Computed values

Compound & Symmetry & Case & measured & Theory & Result \\
\hline
Zr$_{5}$Ga$_{3}$ & P6$_{3}$/mcm, hexagonal & - & - & r2SCAN meta-GGA & largest atomic moment 0.24 μB; magnetisation 0.09 T; size of the spin polarisation at Fermi level 13 %; lead of parallel spins over the best other order 5 meV per magnetic atom \\
Ca$_{2}$Ni$_{3}$O$_{8}$ & C2/m, monoclinic & - & - & r²SCAN+U+rVV10 & shear modulus 60 GPa; Young's modulus 160 GPa \\
MgCdGa & Pnma, orthorhombic & - & - & r²SCAN+rVV10 & net moment 0.00 μB/atom \\
Nb$_{3}$Tc & P4/mmm, tetragonal & (102) slab & - & r2SCAN meta-GGA & surface energy 2.59 J/m2 \\
Co$_{2}$AlSn & Fm$\bar{3}$m, cubic & - & - & r2SCAN meta-GGA & energy of formation -0.13 eV/atom \\
defect chalcopyrite cadmium selenogallate & I$\bar{4}$, tetragonal & - & - & HSE06 hybrid DFT & complexity factor of the holes in HSE06 0.8; hole mass in HSE06, in the lightest direction 0.76 mₑ; hole mass in HSE06, in the heaviest direction 0.98 mₑ; least vertical distance from the holes' band to the next, near its edge, in HSE06 0.07 eV; assured complexity factor of the holes in HSE06 0.8; assured density-of-states mass of the holes in HSE06 0.68 mₑ \\
Y$_{2}$Ru$_{2}$Si & Immm, orthorhombic & - & - & r2SCAN meta-GGA & net moment 0.00 μB/atom \\
MnGe$_{2}$I$_{6}$ & P$\bar{3}$1m, trigonal & - & - & r²SCAN+U+rVV10 & barrier to sliding 1.16 meV/Å² \\
BaCu2ZnSe3 & P42/mmc & - & - & r²SCAN+rVV10 & net moment 0.00 μB/atom \\
ditin trioxide (Sn$_{2}$O$_{3}$) & P2$_{1}$/c, monoclinic & - & - & optB86b-vdW & exfoliation energy 24.6 meV/Å² \\
NaTaN2 & R-3m & ion: Cu, by: interstitial, directions: 1 & - & r²SCAN (on a learned potential's structures, which DFT didn't relax again where its forces were small, with any size correction from that potential's own relaxations) & migration barrier for interstitial Cu along the easiest path 0.04 eV \\
Mg2SnGeP4 & I-4 & (110) surface & - & band alignment (HSE06, as a correction to r²SCAN+rVV10) & limiting barrier from silicon by HSE06 0.35 eV; barrier for holes from silicon by HSE06 at the most stable face 0.35 eV; barrier for electrons from silicon by HSE06 at the most stable face 0.76 eV \\
RbUI6 & R-3 & - & - & r²SCAN+rVV10 & shear modulus 5 GPa; Young's modulus 12 GPa \\
Hf3C2Cl2 & R-3m & no spin & - & r2SCAN meta-GGA & energy of formation -1.52 eV/atom \\
Sn$_{16}$O$_{31}$Se & Fmm2, orthorhombic & (010) slab & - & r2SCAN meta-GGA & surface energy 1.04 J/m2 \\
aluminium diboride (AlB$_{2}$) & P6/mmm, hexagonal & - & bulk modulus = 170 GPa & r2SCAN meta-GGA & bulk modulus 194 GPa \\